Calculated properties

Crystal	Space group	System	Method	Remark	Result	experimental value
CaTiGa4	No. 191	-	DFT-PBEsol	-	mass density 5.613 g/cm³; avg. NN distance r_NN 2.654 Å; a-axis lattice constant 4.289 Å; lattice constant c 6.811 Å; mean bond length between the Ca site and its 12 nearest neighbours 3.114 Å	-
zinc-blende Si0.5Ge0.5	-	-	GW (G0W0@PBE)	-	calculated minimum direct band gap 2.742 eV	-
AuI	No. 138	-	optB88-vdW	-	elastic stiffness c33 26.45 GPa; elastic stiffness c44 7.98 GPa; VRH Poisson's ratio 0.311	-
ordered TiSi0.5Ge0.5	No. 12	under +5.4% shear between [001] and [010]	revTPSS	doubtful	mean carrier speed at the Fermi energy 3.803 10⁵ m/s	-
Li2PbNAs	No. 123	(001) plane strained biaxially by -1%	optB88-vdW	-	volume 17 Å^3/atom	-
BaPbNb2O6	No. 99	-	DFT-PBE	doubtful: it includes the strain energy of another functional's geometry	heat of formation -2.6 eV per atom	-
ordered Mg0.75Zn0.25O	No. 123	-	RPBE	-	volume 10 Å^3/atom	-
rock-salt ZnS	-	-	DFT (r2SCAN)	doubtful: the gap is so narrow that the bands may be crossed or inverted	calculated energy band gap 0.1 eV	ZnS (phase not stated): band gap 3.6 eV (300 K)